GGA-PBE run on O₆RuSnSr₂ [I4/m, No. 87] finished: atomic volume = 13 Å^3/atom
MACE-MPA-0 (machine-learned potential) run on GeO₈TiZr₂ [C2/m, No. 12] finished: ΔE_f = -2.9 eV atom⁻¹
PBE+D3(BJ) run on Br₂LuO₂Sc [P4mm, No. 99], -1.2% biaxial strain in the (001) plane finished: calculated bandgap energy = 3.6 eV
r2SCAN meta-GGA run on TaTiNb2Cu4 [P4mm], at 8 GPa finished: lattice parameter a = 3.138 Å, c lattice constant = 11.56 Å, mass per unit volume = 9.758 g/cm³, mean NN distance = 2.580 Å, shortest Cu nearest-neighbour distance = 2.524 Å, d_max from Cu to its first coordination shell = 2.673 Å
GGA-PBE run on Al₂LaO₆Y [R32, No. 155] finished: lowest ω_opt(Γ) (< 0 if imaginary) = -83.99 cm-1
MACE-MPA-0 (machine-learned potential) run on Al3P2As [Cm] finished: ΔE_f = -0.6 eV atom⁻¹
GGA-PBEsol run on ordered In₀.₂₅Al₀.₇₅N [P3m1, No. 156] finished: electron effective mass m* = 0.26 m0
GGA-PBEsol run on AlGaNP [P3m1, No. 156], +2.4% uniaxial strain along [11-20] finished: lowest ω_opt(Γ) (< 0 if imaginary) = 108.3 cm-1
DFT-LDA run on ScInN2 [Pmn21] finished: directional harmonic mean hole mass ⟨1/m_h*⟩⁻¹ = 1.112 m0
r2SCAN meta-GGA run on ZnGaAlSe4 [I-4] (remark: without LO-TO splitting) finished: highest Γ-point phonon frequency = 367 cm-1
DFT-LDA run on AuAg7InSn [Pm] finished: DOS within ~0.2 eV of E_F = 0.314 states/eV per atom
PBE+D3(BJ) run on NbW3Se8 [Imm2], at 2 GPa finished: lattice parameter a = 3.294 Å, lattice parameter b = 24.80 Å, c lattice constant = 5.706 Å, mass per unit volume = 9.091 g/cm³, mean NN distance = 2.534 Å, shortest Se nearest-neighbour distance = 2.526 Å
SevenNet-l3i5 (machine-learned potential) run on NbSi₆Ta₂ [C222, No. 21], +2% biaxial strain in the (001) plane, other dimensions held finished: energy relative to the unstrained structure = 12.81 meV atom⁻¹, average of the two in-plane principal stresses (tension taken as positive) = 6.507 GPa
PET-OMat-S+D3(BJ) (machine-learned potential) run on SSeW, atomically thin sheet (remark: without LO-TO splitting) finished: highest Γ-point phonon frequency = 417 cm-1
r2SCAN+SOC run on ordered Ba₀.₅Ca₀.₅TiO₃ [Fm3̄m, No. 225], -1.5% biaxial strain in the (111) plane finished: energy relative to the unstrained structure = 6.859 meV atom⁻¹, average of the two in-plane principal stresses (tension taken as positive) = -6.160 GPa
GGA-PBEsol run on Fe₂GeO [Cmmm, No. 65] finished: magnetic moment = 1.2 μB per atom
r2SCAN meta-GGA run on KO₂Sb [R3̄m, No. 166] (remark: doubtful: the gap is so narrow that the bands may be inverted) finished: directional harmonic mean hole mass ⟨1/m_h*⟩⁻¹ = 1.901 m0
LAK run on ZrNbFe4 [F-43m] finished: DOS within ~0.2 eV of E_F = 0.785 states/eV per atom, near-E_F spin polarization = 29.53 %, maximum spin magnetic moment on a single atom = 2.582 Bohr magnetons
r2SCAN meta-GGA run on Hf₃InN₄ [Pm3̄m, No. 221] finished: bulk modulus B_0 = 237 GPa
GGA-PBE run on Ba2ZrSnO6 [Fm-3m], +0.75% uniaxial strain along [111] finished: atomic volume = 15 Å^3/atom
r2SCAN meta-GGA run on NbMoTiVSi4 [Pmm2], -2.4% biaxial strain in the (010) plane finished: DOS within ~0.2 eV of E_F = 0.488 states/eV per atom
rev-vdW-DF2 run on AlB3N4 [Imm2], at 4 GPa finished: calculated bandgap energy = 2.0 eV
MACE-MPA-0+D3(BJ) (machine-learned potential) run on HfO₄Te [Cmmm, No. 65] finished: lowest ω_opt(Γ) (< 0 if imaginary) = -214.5 cm-1
GGA-PBEsol run on CdMgO₆Zn₄ [P2/m, No. 10], -0.8% biaxial strain in the (001) plane finished: energy relative to the unstrained structure = 1.364 meV atom⁻¹, average of the two in-plane principal stresses (tension taken as positive) = -2.451 GPa
rev-vdW-DF2 run on Al₂CuGeTe₅ [P3m1, No. 156] finished: lattice parameter a = 4.011 Å, c lattice constant = 16.42 Å, mass per unit volume = 6.011 g/cm³, mean NN distance = 2.781 Å
LAK run on CNTi₂ [P4/mmm, No. 123] finished: DOS within ~0.2 eV of E_F = 0.309 states/eV per atom, Fermi velocity averaged over the Fermi surface = 6.229 10⁵ m/s
MACE-MPA-0 (machine-learned potential) run on double perovskite Ba₂CoO₆W finished: polycrystalline longitudinal sound velocity = 4.719 km s⁻¹, shear sound speed (polycrystalline) = 2.146 km s⁻¹, Debye temperature from elastic constants = 298.1 K
GFN1-xTB (tight binding) run on ordered In₀.₅Ga₀.₅N [P3m1, No. 156] (remark: without LO-TO splitting) finished: highest Γ-point phonon frequency = 466 cm-1
GGA-PBE run on ordered CdSe₀.₅Te₀.₅ [R3m, No. 160], +2.4% biaxial strain in the (0001) plane, other dimensions held finished: lowest ω_opt(Γ) (< 0 if imaginary) = 33.56 cm-1
CHGNet 0.3.0 (machine-learned potential) run on KRbMn2O3 [R-3m] (remark: not the ground state) finished: G_Hill = 6.73 GPa, E_Hill = 17.16 GPa, elastic stiffness constant C11 = 39.45 GPa, elastic stiffness constant C12 = 25.97 GPa, elastic stiffness constant C13 = -2.07 GPa, elastic stiffness constant C33 = 16.16 GPa
GGA-PBEsol run on CNbSiSn [Cm, No. 8] finished: mass per unit volume = 6.519 g/cm³, mean NN distance = 2.162 Å, lattice parameter a = 24.02 Å, lattice parameter b = 3.080 Å, c lattice constant = 5.235 Å, lattice parameter β (conventional cell) = 96.79 degrees
revPBE run on Fe7Co6Ni [P2/m], -0.5% biaxial strain in the (001) plane finished: DOS within ~0.4 eV of E_F = 0.754 states/eV per atom, near-E_F spin polarization = -62.50 %, maximum spin magnetic moment on a single atom = 2.799 Bohr magnetons